crystal	symmetry	system	method	remark	isotropic ¹³C hyperfine coupling a [MHz]	axial ¹³C hyperfine coupling b (A∥ = a + 2b) [MHz]	net spin on the atom (in its Voronoi cell) [electrons]
C	Fd$\bar{3}$m, no. 227	vacancy–magnesium complex (VC–MgC), charge +1, spin 3/2, about C2h symmetry, nucleus: C with 3 C at 1.49 to 1.51 Å and 1 Mg at 2.10 Å, with the most spin, mean of 2 alike	DD-PBE0 on HSE06 geometries	a state with opposed spins is lower; the ground state is unsure	41.7	18.7	0.490